Simulation summary

Compound & Case & Theory & Remark & Segregation energy from a substitutional site in bulk TaN (negative if bound) [eV] \\
\hline
N-site O at the (10-12) twin boundary in TaN (WC structure type) & substitutional at the most open N site, one solute per 0.69 nm² & DFT (r2SCAN) & not checked against measurements & -1.27 \\